crystal  system  method  remark  EA [eV]
PtSe2  sheet, two layers, turned 180°, Se over Se  PBE+D3(BJ)  -  4.49
CrPCl  isolated sheet  r2SCAN+rVV10  doubtful  5.63
GaS  sheet, two layers, parallel, S over Ga  MS2  -  3.89
WSe₂  isolated sheet, two layers, turned 180°, Se over Se  DFT (LDA)  -  3.85
PbI₂  isolated sheet, two layers, turned 180°, I over a deeper I  DFT (LDA)  -  4.04
ZrSeTe  isolated sheet, two layers, turned 180°, Te over a hollow  HSEsol  doubtful  5.20
InGaS₂  isolated sheet, two layers, turned 180°, S over In  rev-vdW-DF2  doubtful  5.19
MoSSe  isolated sheet, two layers, turned 180°, S over Mo  DFT (LDA)  doubtful  3.91